4H-SiC (P63mc), Cd(Si) defect, polytype 4H, site Si_h, q = -2, N_def = 1E20 cm^-3, carrier scattering excluded, direction-averaged; PBEsol (partly with r2SCAN force constants) + T-matrix and Boltzmann transport (remark: the same calculation in r2SCAN missed its lab check on dopants that give free carriers; the defect's scattering is probably a little low; from a small supercell, whose images affect the defect strongly); lattice thermal conductivity at 300 K with a boundary scattering length of 20 nm 24.8 W/mK; lattice thermal conductivity at 300 K with a boundary scattering length of 100 nm 52.1 W/mK; lattice thermal conductivity at 300 K with a boundary scattering length of 1000 nm 82.8 W/mK
InP, Cu(In) defect, q = -2, n_def = 1 × 10²⁰ cm⁻³, no scattering by free carriers; PBEsol (partly with r2SCAN force constants) + T-matrix and Boltzmann transport (remark: the same calculation in r2SCAN missed its lab check on dopants that give free carriers; the defect's scattering is probably a little low; the change in the bonds probably reaches beyond the atoms calculated); lattice thermal conductivity at 300 K with defect scattering from force-constant changes only 35.7 W/mK
InAs, Se(As) defect, q = +1, n_def = 1 × 10²⁰ cm⁻³, no scattering by free carriers; PBEsol (partly with r2SCAN force constants) + T-matrix and Boltzmann transport (remark: the same calculation in r2SCAN missed its lab check on dopants that give free carriers; the defect's scattering is probably a little low; the host's gap nearly or wholly closes in this functional); lattice thermal conductivity at 300 K with a boundary scattering length of 20 nm 3.00 W/mK; lattice thermal conductivity at 300 K with a boundary scattering length of 100 nm 6.33 W/mK; lattice thermal conductivity at 300 K with a boundary scattering length of 1000 nm 12.3 W/mK
zinc-blende AlP (F-43m), In on Al's site, neutral, 1e20 defects/cm³; r2SCAN + T-matrix and Boltzmann transport (remark: this method missed its lab check); phonon thermal conductivity at 300 K with the defect's mass mismatch but unchanged force constants 47.5 W/mK; lattice thermal conductivity at 300 K with defect scattering from force-constant changes only 90.8 W/mK